Au5Pd3Sn8 (space group P-3m1) by PET-OMat-S (machine-learned potential) -> elastic stiffness constant C44 28.08 GPa, Poisson's ratio (Hill) 0.402, longitudinal sound speed in the polycrystalline material 3.086 km/s, transverse acoustic velocity vT in polycrystalline form 1.248 km/s, Debye temperature derived from elastic moduli 148.9 K